Simulation summary

neutral He atom interacting with a neutral Ag atom in vacuum, pair energy minus the sum of the isolated-atom energies, lowest state found by scalar-relativistic r²SCAN (remark: not checked against measurements) -> interatomic potential at 2.2 Å 0.252 eV, interatomic potential at 2.4 Å 0.151 eV, interatomic potential at 2.6 Å 0.092 eV, interatomic potential at 2.8 Å 0.056 eV
tetragonal (P42/nmc) HfO2 with Y on 12.5% of the cation sites, Ti on 6.25% of the cation sites and compensating vacancies on 3.12% of the O sites, stress-free, one quasi-random Hf26Y4Ti2O62 cell by HSE (remark: not checked against measurements; the tetragonal cell is distorted, and is tetragonal only on average) -> shortest pseudocubic lattice parameter 5.084 Å, b_pc (a_pc ≤ b_pc ≤ c_pc) 5.122 Å, longest pseudocubic axis 5.130 Å
Ge(100)-(2×1) with the dangling bond of each dimer atom saturated by H, band of the rock of CH3 bonded to C (mixed with the rock of CH3 bonded to N; the highest in wavenumber of 4 such; 3 modes per cell) at the reacting site after the step Ge-H* + Hf(NEtMe)4 → Ge-Hf(NEtMe)3* + HNEtMe, 1.3 nm² per periodic cell by GGA-PBEsol (remark: not checked against measurements; the product may have lower forms) -> IR intensity per cell with the field normal to the surface 0.9 km/mol
the gas-phase reaction MoCp2H2 + NH3 → MoCp2H(NH2) + H2 by CCSD(T)//PBE0-D3(BJ) (remark: not checked against measurements) -> reaction enthalpy ΔH_r at T = 298 K 75.5 kJ mol⁻¹
hydroxylated monoclinic HfO₂(1̄11) with terminal and bridging OH densities of 2.3 and 2.3 nm⁻² respectively, band of the umbrella of CH3 bonded to N (2 modes per cell) at the reacting site after the step O-H* + SiMe2(NMe2)2 → O-SiMe2(NMe2)* + HNMe2, 1.3 nm² per periodic cell by GGA-PBEsol (remark: not checked against measurements; the product may have lower forms; rough, from few k-points) -> in-plane infrared intensity I_x + I_y per cell 4.9 km/mol
tetragonal (P42/nmc) phase of ZrO₂ doped with In on 6.25% of cation sites, with 1.56% of the O sites vacant for charge compensation, σ = 0, single SQS configuration, Zr₃₀In₂O₆₃ by HSE06 on r²SCAN+rVV10 geometries (remark: not checked against measurements) -> calculated bandgap energy (counting any defect levels) 5.23 eV
Y-doped wurtzite Al₀.₆₇Sc₀.₃₃N with Y on 16.7% of cation sites, (0001) layer biaxially strained by +1%, one Al₂₄Sc₁₆Y₈N₄₈ quasirandom cell, no configurational averaging by r²SCAN+rVV10 -> average volume per cation 25.22 Å3, lattice constant ratio (c/a) 1.433, mean wurtzite u value 0.4168, mean biaxial stress (tension positive) 2.0 GPa
thermal Ir ALD on Ir(111) with (EtCp)Ir(CHD) as the precursor and H₂ as the co-reactant, doses: 10 Pa for 2 s then 100 Pa for 10 s, with 5 s purges, chd: 1,3-cyclohexadiene by a mean-field microkinetic model on rev-vdW-DF2 (worse than guessing on published processes) (remark: this model missed its lab check; the model has no sink for the precursor's carbon, so any that stays limits growth; no growth of Ir, with solid C favoured; that may be false, as this functional puts deposition too far uphill; not yet steady) -> net Ir growth per cycle at 300 °C 0.089 atoms/nm²